Relaxed structures from a DFT study of interstitial N at the C core of the 90° Shockley partial in SiC (F-43m)

They can include metastable forms and reference structures, such as a clean host or a free molecule. Learned potentials proposed many of the starting structures, and made any amorphous part.

The defect in the perfect supercell (C288NSi288, net moment 1 μB), relaxed in r2SCAN:
577
Lattice="16.0065 -15.0911 0 16.0065 15.0911 0 0 0 12.3218" pbc="T T T"
C 16.006 -13.207 0
Si 17.785 -12.577 0
C 12.449 -10.691 0
C 17.785 -10.691 -0.001
Si 14.227 -10.062 0
Si 19.564 -10.06 -0.001
C 8.893 -8.173 0.001
C 14.227 -8.176 -0.001
Si 10.671 -7.546 0
Si 16.005 -7.547 -0.001
C 10.671 -5.659 0
Si 7.116 -5.029 0.001
Si 12.448 -5.031 -0.001
C 7.115 -3.143 0.001
C 12.449 -3.145 -0.001
Si 3.56 -2.514 0.002
Si 8.893 -2.515 0
Si 14.227 -2.518 -0.001
C 3.558 -0.627 0.001
C 8.893 -0.628 0
C 14.228 -0.632 0
C 30.231 -0.635 0
Si 5.337 0.002 0.001
Si 10.672 -0.002 0.001
Si 16.006 -0.002 -0.001
Si 26.676 -0.002 -0.001
C 5.338 1.889 0
C 10.673 1.885 0.002
C 16.008 1.884 0.003
Si 7.117 2.518 0
Si 12.453 2.508 0.003
Si 17.786 2.515 0.001
Si 28.455 2.514 0
C 7.119 4.407 0
C 12.455 4.393 0.008
C 17.787 4.401 0.004
C 23.12 4.405 0.001
Si 8.898 5.036 0
Si 14.233 5.024 0.008
Si 19.565 5.031 0.002
Si 24.899 5.032 0
C 14.236 6.912 0.013
C 19.567 6.918 0.004
Si 16.014 7.544 0.009
Si 21.344 7.548 0.002
C 16.017 9.431 0.009
C 21.345 9.434 0.002
Si 17.794 10.061 0.004
C 17.788 11.948 0.002
Si 14.225 12.569 0
Si 16.005 15.088 0.001
Si 10.741 7.43 0.063
Si 12.583 10.034 0.063
C 10.937 9.245 0.361
Si 15.117 -12.578 1.54
C 15.117 -10.691 1.54
C 20.455 -10.689 1.54
Si 11.56 -10.062 1.54
Si 16.896 -10.062 1.54
C 11.56 -8.175 1.54
C 16.895 -8.176 1.539
C 22.237 -8.175 1.537
Si 8.004 -7.544 1.541
Si 13.338 -7.547 1.54
Si 18.674 -7.546 1.538
C 8.004 -5.658 1.541
C 13.337 -5.661 1.539
C 18.671 -5.659 1.536
Si 9.782 -5.03 1.54
Si 15.114 -5.032 1.538
Si 20.451 -5.031 1.533
C 4.449 -3.142 1.542
C 9.782 -3.144 1.54
C 15.116 -3.146 1.538
C 20.453 -3.144 1.533
Si 6.226 -2.514 1.541
Si 11.56 -2.516 1.54
Si 16.894 -2.516 1.536
Si 22.234 -2.518 1.531
Si 27.566 -2.526 1.548
C 0.89 -0.629 1.541
C 6.226 -0.627 1.541
C 11.56 -0.631 1.541
C 16.895 -0.63 1.538
C 22.23 -0.629 1.533
C 27.569 -0.634 1.537
Si 2.669 0.001 1.541
Si 8.004 0.001 1.541
Si 13.34 -0.004 1.541
Si 18.673 0 1.536
Si 24.009 0.002 1.534
Si 29.344 -0.003 1.541
C 2.669 1.887 1.54
C 8.005 1.887 1.541
C 13.341 1.88 1.544
C 18.674 1.887 1.54
C 24.008 1.889 1.537
C 29.346 1.884 1.54
Si 4.447 2.517 1.54
Si 9.783 2.513 1.542
Si 15.119 2.511 1.544
Si 20.452 2.517 1.538
Si 25.787 2.515 1.538
C 9.787 4.4 1.544
C 15.121 4.398 1.549
C 20.453 4.403 1.541
C 25.788 4.402 1.54
Si 6.227 5.033 1.54
Si 16.899 5.029 1.546
Si 22.231 5.033 1.54
C 16.901 6.916 1.549
C 22.232 6.919 1.542
Si 18.679 7.547 1.545
Si 8.013 7.55 1.548
C 18.681 9.433 1.546
Si 20.458 10.063 1.543
C 15.122 11.943 1.544
Si 16.899 12.577 1.543
C 24.006 -5.671 1.553
Si 25.797 -5.037 1.602
C 25.798 -3.137 1.553
Si 11.58 4.993 1.571
C 11.603 6.856 1.605
Si 13.368 7.525 1.573
C 13.411 9.412 1.605
Si 15.159 10.056 1.572
C 16.007 -13.206 3.081
Si 17.785 -12.576 3.08
C 12.449 -10.691 3.08
C 17.785 -10.69 3.08
Si 14.227 -10.062 3.08
Si 19.564 -10.06 3.079
C 8.893 -8.173 3.081
C 14.227 -8.176 3.079
C 19.564 -8.174 3.078
Si 10.671 -7.546 3.08
Si 16.005 -7.547 3.078
Si 21.344 -7.544 3.076
C 10.67 -5.659 3.08
C 16.003 -5.661 3.077
C 21.336 -5.658 3.076
Si 7.116 -5.029 3.082
Si 12.448 -5.032 3.079
Si 17.78 -5.031 3.075
Si 23.117 -5.034 3.079
C 28.461 -3.151 3.087
C 7.115 -3.143 3.081
C 12.448 -3.146 3.08
C 17.782 -3.144 3.075
C 23.12 -3.144 3.073
Si 3.56 -2.513 3.083
Si 8.893 -2.515 3.081
Si 14.227 -2.518 3.079
Si 19.56 -2.514 3.072
Si 24.901 -2.511 3.079
C 3.559 -0.627 3.081
C 8.893 -0.629 3.081
C 14.228 -0.632 3.081
C 19.561 -0.628 3.075
C 24.896 -0.624 3.076
C 30.235 -0.632 3.081
Si 0 -0.001 3.082
Si 5.337 0.002 3.081
Si 10.672 -0.002 3.082
Si 16.006 -0.002 3.079
Si 21.339 0.002 3.072
Si 26.677 -0.002 3.076
C 5.337 1.888 3.081
C 10.673 1.883 3.083
C 16.008 1.884 3.083
C 21.34 1.889 3.076
C 26.677 1.886 3.078
Si 7.116 2.517 3.081
Si 12.456 2.5 3.092
Si 17.785 2.515 3.081
Si 23.119 2.519 3.076
Si 28.456 2.514 3.08
C 7.117 4.403 3.081
C 12.464 4.376 3.105
C 17.787 4.401 3.085
C 23.12 4.405 3.079
Si 8.898 5.03 3.085
Si 14.238 5.019 3.097
Si 19.565 5.032 3.082
Si 24.899 5.032 3.08
C 8.901 6.915 3.086
C 14.248 6.903 3.108
C 19.567 6.918 3.085
Si 10.68 7.548 3.114
Si 16.021 7.541 3.097
Si 21.344 7.549 3.082
C 16.036 9.428 3.105
C 21.345 9.434 3.083
Si 12.45 10.052 3.114
Si 17.802 10.061 3.093
C 17.79 11.947 3.084
Si 14.23 12.571 3.085
C 10.669 9.433 3.174
Si 15.117 -12.577 4.62
C 15.117 -10.691 4.62
C 20.454 -10.689 4.62
Si 11.56 -10.061 4.62
Si 16.895 -10.062 4.62
C 11.559 -8.175 4.62
C 16.894 -8.176 4.619
C 22.232 -8.173 4.619
Si 8.004 -7.543 4.621
Si 13.337 -7.547 4.619
Si 18.672 -7.545 4.617
C 8.005 -5.657 4.622
C 13.335 -5.661 4.619
C 18.666 -5.659 4.615
C 24.003 -5.656 4.623
Si 9.782 -5.03 4.621
Si 15.112 -5.032 4.617
Si 20.443 -5.028 4.61
C 4.449 -3.142 4.623
C 9.782 -3.144 4.621
C 15.114 -3.146 4.618
C 20.446 -3.141 4.611
C 25.783 -3.139 4.623
Si 6.227 -2.514 4.622
Si 11.56 -2.517 4.621
Si 16.891 -2.516 4.615
Si 22.224 -2.511 4.606
Si 27.564 -2.518 4.621
C 0.89 -0.63 4.622
C 6.226 -0.627 4.622
C 11.561 -0.631 4.622
C 16.894 -0.63 4.618
C 22.226 -0.624 4.612
C 27.565 -0.63 4.619
Si 2.669 0 4.622
Si 8.004 0.001 4.622
Si 13.341 -0.007 4.624
Si 18.671 0.001 4.615
Si 24.004 0.008 4.611
Si 29.344 -0.002 4.62
C 2.668 1.887 4.621
C 8.005 1.887 4.622
C 13.344 1.876 4.63
C 18.674 1.887 4.619
C 24.006 1.894 4.616
C 29.345 1.885 4.62
Si 4.447 2.516 4.621
Si 9.784 2.514 4.623
Si 15.121 2.509 4.627
Si 20.451 2.519 4.617
Si 25.787 2.517 4.617
C 9.786 4.399 4.625
C 15.125 4.394 4.634
C 20.453 4.404 4.621
C 25.788 4.403 4.62
Si 6.226 5.032 4.62
Si 11.568 5.023 4.635
Si 16.902 5.027 4.629
Si 22.231 5.036 4.619
C 11.571 6.907 4.645
C 16.906 6.913 4.634
C 22.233 6.921 4.621
Si 8.005 7.549 4.621
Si 13.348 7.54 4.641
Si 18.682 7.545 4.628
C 13.351 9.426 4.646
C 18.686 9.432 4.631
Si 15.127 10.057 4.635
Si 20.46 10.062 4.626
C 15.121 11.944 4.626
Si 16.899 12.575 4.624
Si 25.784 -5.028 4.656
Si 23.104 -5.023 6.142
C 23.108 -3.135 6.146
Si 19.553 -2.511 6.149
Si 24.886 -2.502 6.143
Si 21.334 0.008 6.149
C 16.006 -13.206 6.161
Si 17.785 -12.576 6.161
C 12.449 -10.69 6.16
C 17.784 -10.69 6.16
Si 14.227 -10.062 6.16
Si 19.563 -10.06 6.16
C 8.893 -8.172 6.161
C 14.226 -8.176 6.16
C 19.56 -8.174 6.158
Si 10.671 -7.545 6.161
Si 16.003 -7.547 6.158
Si 21.337 -7.543 6.155
C 10.671 -5.659 6.161
C 15.997 -5.661 6.156
C 21.327 -5.656 6.15
Si 7.118 -5.029 6.163
Si 12.448 -5.032 6.16
Si 17.771 -5.031 6.151
C 7.116 -3.142 6.162
C 12.449 -3.146 6.161
C 17.777 -3.144 6.154
C 28.455 -3.146 6.163
Si 3.559 -2.514 6.163
Si 8.894 -2.515 6.161
Si 14.228 -2.519 6.16
C 3.558 -0.628 6.162
C 8.894 -0.628 6.162
C 14.229 -0.634 6.163
C 19.558 -0.625 6.154
C 24.89 -0.616 6.151
C 30.234 -0.631 6.162
Si 0 -0.001 6.162
Si 5.337 0.001 6.162
Si 10.672 -0.001 6.162
Si 16.007 -0.004 6.161
Si 26.673 0.003 6.156
C 5.337 1.887 6.161
C 10.674 1.885 6.164
C 16.01 1.882 6.165
C 21.339 1.893 6.155
C 26.675 1.889 6.159
Si 7.115 2.517 6.161
Si 12.453 2.51 6.168
Si 17.787 2.513 6.162
Si 23.115 2.528 6.152
Si 28.455 2.515 6.16
C 7.115 4.403 6.161
C 12.455 4.396 6.174
C 17.79 4.399 6.167
C 23.119 4.411 6.158
Si 8.895 5.031 6.163
Si 14.234 5.026 6.172
Si 19.567 5.031 6.164
Si 24.899 5.034 6.159
C 8.894 6.918 6.163
C 14.236 6.912 6.179
C 19.57 6.917 6.167
Si 10.675 7.544 6.176
Si 16.013 7.543 6.173
Si 21.346 7.548 6.164
C 10.673 9.431 6.179
C 16.014 9.429 6.174
C 21.348 9.434 6.165
Si 12.452 10.058 6.176
Si 17.792 10.06 6.169
C 17.788 11.947 6.165
Si 14.228 12.574 6.163
Si 15.116 -12.577 7.701
C 15.116 -10.691 7.701
C 20.452 -10.689 7.7
Si 11.56 -10.06 7.701
Si 16.894 -10.062 7.7
C 11.56 -8.174 7.701
C 16.891 -8.177 7.699
C 22.227 -8.171 7.698
Si 8.005 -7.544 7.702
Si 13.338 -7.547 7.7
Si 18.667 -7.546 7.697
Si 24.004 -7.54 7.694
C 8.006 -5.658 7.703
C 13.336 -5.661 7.7
C 18.651 -5.66 7.689
C 23.99 -5.651 7.678
Si 9.783 -5.03 7.702
Si 15.113 -5.033 7.699
Si 20.418 -5.026 7.678
Si 25.773 -5.019 7.664
C 4.449 -3.143 7.703
C 9.783 -3.144 7.702
C 15.115 -3.147 7.7
C 20.436 -3.139 7.686
C 25.774 -3.129 7.678
Si 6.227 -2.514 7.702
Si 11.561 -2.516 7.701
Si 16.893 -2.517 7.698
Si 22.209 -2.499 7.677
Si 27.56 -2.512 7.695
C 0.889 -0.63 7.702
C 6.226 -0.627 7.702
C 11.561 -0.63 7.702
C 16.895 -0.631 7.7
C 22.22 -0.615 7.687
C 27.562 -0.626 7.698
Si 2.668 0 7.702
Si 8.004 0.001 7.702
Si 13.341 -0.005 7.702
Si 18.673 0 7.698
Si 23.994 0.031 7.678
Si 29.343 0 7.7
C 2.668 1.886 7.701
C 8.005 1.888 7.702
C 13.343 1.881 7.705
C 18.675 1.886 7.702
C 24.002 1.908 7.69
C 29.344 1.886 7.701
Si 4.447 2.516 7.701
Si 9.784 2.515 7.703
Si 15.121 2.511 7.705
Si 20.453 2.518 7.699
Si 25.786 2.521 7.697
C 9.785 4.402 7.704
C 15.123 4.397 7.709
C 20.455 4.403 7.703
C 25.788 4.406 7.7
Si 6.224 5.032 7.7
Si 11.564 5.029 7.711
Si 16.901 5.028 7.707
Si 22.232 5.035 7.701
C 11.562 6.918 7.72
C 16.903 6.914 7.71
C 22.234 6.92 7.704
Si 13.342 7.543 7.716
Si 18.68 7.545 7.707
C 13.339 9.43 7.72
C 18.681 9.432 7.706
Si 15.12 10.059 7.711
Si 20.458 10.062 7.704
C 15.118 11.945 7.705
Si 16.898 12.575 7.704
C 16.006 -13.206 9.241
Si 17.784 -12.577 9.241
C 12.449 -10.689 9.241
C 17.784 -10.691 9.241
Si 14.227 -10.062 9.241
Si 19.561 -10.062 9.24
C 8.893 -8.172 9.242
C 14.226 -8.176 9.241
C 19.557 -8.176 9.238
Si 10.671 -7.545 9.242
Si 16.004 -7.547 9.24
Si 21.331 -7.544 9.235
C 10.671 -5.659 9.242
C 16.001 -5.661 9.24
C 21.286 -5.657 9.209
Si 7.117 -5.029 9.243
Si 12.449 -5.032 9.241
Si 17.777 -5.032 9.237
Si 23.033 -5.017 9.174
C 7.115 -3.143 9.242
C 12.449 -3.145 9.241
C 17.781 -3.145 9.238
C 23.094 -3.125 9.208
C 28.453 -3.143 9.237
Si 3.559 -2.514 9.243
Si 8.894 -2.515 9.242
Si 14.228 -2.518 9.241
Si 19.558 -2.514 9.235
Si 24.857 -2.438 9.174
C 3.558 -0.628 9.242
C 8.893 -0.628 9.242
C 14.229 -0.632 9.242
C 19.561 -0.628 9.238
C 24.878 -0.577 9.21
C 30.233 -0.63 9.242
Si -0.001 -0.001 9.242
Si 5.336 0.001 9.242
Si 10.672 -0.001 9.242
Si 16.007 -0.003 9.242
Si 21.338 0.004 9.235
Si 26.672 0.009 9.235
C 5.336 1.888 9.241
C 10.673 1.885 9.243
C 16.009 1.883 9.245
C 21.341 1.89 9.24
C 26.676 1.892 9.239
Si 7.115 2.517 9.242
Si 12.454 2.509 9.244
Si 17.787 2.514 9.243
Si 23.118 2.523 9.238
Si 28.455 2.517 9.241
C 7.115 4.404 9.241
C 12.457 4.394 9.246
C 17.788 4.4 9.246
C 23.12 4.407 9.242
Si 8.894 5.031 9.242
Si 14.234 5.026 9.248
Si 19.566 5.031 9.244
Si 24.899 5.033 9.242
C 8.89 6.92 9.236
C 19.567 6.917 9.246
Si 16.014 7.542 9.249
Si 21.345 7.548 9.244
C 10.656 9.443 9.211
C 16.017 9.429 9.246
C 21.346 9.434 9.244
Si 17.793 10.06 9.245
C 17.788 11.947 9.244
Si 14.228 12.575 9.242
C 14.236 6.912 9.252
Si 10.662 7.547 9.255
Si 12.445 10.069 9.255
Si 25.565 -4.873 10.47
C 23.887 -5.65 10.681
C 25.739 -3.031 10.682
Si 15.116 -12.578 10.781
C 15.117 -10.691 10.781
C 20.453 -10.689 10.781
Si 11.56 -10.061 10.782
Si 16.895 -10.062 10.781
C 11.56 -8.175 10.782
C 16.893 -8.176 10.78
C 22.231 -8.171 10.778
Si 8.004 -7.544 10.783
Si 13.338 -7.547 10.781
Si 18.671 -7.546 10.78
Si 24.007 -7.533 10.763
C 8.005 -5.658 10.783
C 13.337 -5.66 10.781
C 18.666 -5.66 10.778
Si 9.782 -5.03 10.782
Si 15.114 -5.032 10.78
Si 20.441 -5.03 10.775
C 4.448 -3.143 10.783
C 9.782 -3.144 10.782
C 15.116 -3.146 10.78
C 20.449 -3.143 10.774
Si 6.226 -2.514 10.783
Si 11.56 -2.516 10.781
Si 16.894 -2.517 10.779
Si 22.227 -2.513 10.77
Si 27.554 -2.517 10.764
C 0.889 -0.63 10.782
C 6.226 -0.627 10.782
C 11.561 -0.63 10.782
C 16.895 -0.63 10.781
C 22.229 -0.626 10.775
C 27.563 -0.629 10.779
Si 2.668 0 10.782
Si 8.004 0.001 10.782
Si 13.34 -0.004 10.782
Si 18.673 0 10.779
Si 24.005 0.01 10.776
Si 29.342 -0.002 10.781
C 2.668 1.887 10.782
C 8.005 1.888 10.782
C 13.342 1.882 10.784
C 18.675 1.886 10.782
C 24.007 1.894 10.78
C 29.344 1.885 10.781
Si 4.447 2.516 10.781
Si 9.783 2.514 10.783
Si 15.12 2.512 10.785
Si 20.453 2.517 10.781
Si 25.787 2.518 10.781
C 9.785 4.402 10.783
C 15.121 4.398 10.788
C 20.454 4.403 10.784
C 25.788 4.404 10.782
Si 6.225 5.034 10.781
Si 11.567 5.016 10.783
Si 16.899 5.029 10.787
Si 22.232 5.034 10.783
C 11.57 6.905 10.786
C 16.901 6.915 10.789
C 22.233 6.919 10.784
Si 13.349 7.539 10.792
Si 18.679 7.546 10.786
C 13.353 9.428 10.786
C 18.68 9.432 10.786
Si 15.134 10.06 10.783
Si 20.457 10.062 10.784
C 15.119 11.945 10.783
Si 16.898 12.576 10.784
N 25.948 -5.144 12.052
C 19.564 -8.174 12.32
Si 21.343 -7.543 12.32
C 16.003 -5.661 12.32
C 21.34 -5.658 12.315
Si 17.781 -5.031 12.319
Si 23.126 -5.032 12.31
C 28.443 -3.172 12.319
C 17.783 -3.145 12.319
C 23.125 -3.147 12.31
Si 19.562 -2.515 12.317
Si 24.902 -2.52 12.311
C 19.562 -0.629 12.318
C 24.897 -0.627 12.316
Si 21.341 0.001 12.317
C 21.341 1.888 12.32
C 26.677 1.886 12.32
Si 23.119 2.519 12.321
C 8.915 6.939 12.318
